crystal	symmetry	system	functional	remark	result
tetragonal Nb1 P1 Si1	P4/nmm	+1.5% [001]/[110] shear strain	AM05	-	density of states N(E) averaged over approximately EF ± 0.2 eV 0.204 states/eV per atom; energy relative to the unstrained structure 0.038 meV/atom; tangential stress 0.415 GPa
L12 VPd3	-	-	LAK	not the ground state	density of states N(E) averaged over approximately EF ± 0.2 eV 1.212 states/eV per atom; mean Fermi speed 2.577 10⁵ m/s; spin polarisation near the Fermi level 77.25 %; maximum site-projected spin moment 1.739 Bohr magnetons